crystal & system & method & remark & result \\
\hline
bare AlN(10$\bar{1}$0) surface & ordered monolayer of the phosphonic acid C11H23O3P (R-PO(OH)2 → RPO3H* + H*, R = undec-10-enyl, H* on a surface anion), molecular coverage 2.59 nm⁻², 2 per periodic cell & rev-vdW-DF2 & this kind of calculation missed its lab check; such changes were mostly too negative; protons moved, so the layer isn't quite the equation's product & ΔWF upon coating (vacuum-level offset, band bending not included) 0.94 eV \\
aqueous cleavage of the Si-O bond of SiF-O at a corner of the prism Si6O9, on the edge between its two triangles, whose other corners bear H (a cluster model of SiO2) by water (helped by H3PO4) & with 3 extra explicit water molecules and 1 M etchant, via an associative route & ωB97M-V/SMD//B3LYP-D4 & this method missed its lab check & gas-phase electronic energy term in the Gibbs free energy barrier ΔG‡ at 25 °C -34.9 kJ/mol; implicit solvation contribution to the free energy barrier at 25 °C 54.0 kJ/mol; vibrational zero-point term in the activation Gibbs energy at T = 25 °C -6.9 kJ/mol; thermal enthalpy component of the free energy barrier at 25 °C -0.8 kJ/mol; −TΔS contribution to ΔG‡ at 25 °C 60.2 kJ/mol \\